First-principles data

- NH2/NH-terminated β-Si3N4(0001) (6.0 and 6.0 nm⁻², respectively), reaction N-GaMe2* + N2H4 → N-GaMe(NHNH2)* + CH4 (co-reactant's ligand exchange; following N-H* + GaMe3 → N-GaMe2* + CH4; the grafted Ga is bonded to one N and one NH2 of the surface), computational cell spanning 1.50 nm^2: r2SCAN+rVV10 (remark: this method missed its lab check on barriers) activation barrier (from the adsorbed state) 1.49 eV, transition-state energy (relative to the separated reactants) 0.90 eV, reverse barrier (from an intermediate) 1.95 eV
- aminated monoclinic HfO2(001), with 3.8 bridging NH2 and 3.8 bridging OH per nm², reaction N-H* + AlMe3 → N-AlMe2* + CH4 (first ligand exchange), computational cell spanning 1.06 nm^2: HSE06-D3(BJ)//r2SCAN+rVV10 (remark: r2SCAN+rVV10 missed its lab check on barriers) activation barrier (from the adsorbed state) 1.13 eV, transition-state energy (relative to the separated reactants) -0.61 eV, reverse barrier (from the adsorbed products) 1.91 eV
- hydroxylated α-cristobalite SiO2(101) (single silanols, 4.9 OH/nm²), reaction In-O-H* + SiMe3(NMe2) → In-O-SiMe3* + HNMe2 (next cycle's ligand exchange; following O-H* + InMe3 → O-InMe2* + CH4 and then O-InMe2* + H2O → O-InMe(OH)* + CH4 and then O-InMe(OH)* + H2O → O-In(OH)2* + CH4; the grafted In is bonded to one O and one OH of the surface), computational cell spanning 1.63 nm^2: RPBE//r2SCAN+rVV10 (remark: r2SCAN+rVV10 missed its lab check on barriers; a higher saddle may lie on the way; a lower path may exist; the saddle covers only a later part of the step; the starting surface has a lower form) activation barrier (from the adsorbed state) 0.73 eV, transition-state energy (relative to the separated reactants) 0.90 eV, overall barrier (largest rise from any state to a later one, desorption included) 0.90 eV
- (2×2) reconstruction of clean InP(111)A, reaction Sb(CH3)3(g) → Sb(CH3)2* + CH3* (dissociative adsorption; Sb(CH3)2 goes to the P atom and CH3 to the In atom) at two bonded surface atoms (bare In and bare P), 1.80 nm² simulation cell: rev-vdW-DF2//r2SCAN+rVV10 (remark: r2SCAN+rVV10 missed its lab check on barriers; a higher saddle may lie on the way; a spin crossing wasn't calculated; its electronic state is in doubt; the path was followed in a higher electronic state) activation barrier (from the adsorbed state) 1.63 eV, transition-state energy (relative to the separated reactants) 1.02 eV, reverse barrier (from an intermediate) 1.32 eV